r2SCAN molecular dynamics run on α-cristobalite SiO2(101) with 4.9 single silanols per nm², one impact of a neutral 50 eV Ar atom, incident along the normal, aimed at a point 0.1 Å from the highest Si atom, on a line that passes 0.87 Å from O at the top and 1.68 Å from H 0.1 Å above the top, slab at 0 K (remark: one trajectory, not a mean) finished: greatest recoil energy of any of the slab's H atoms = 2.32 eV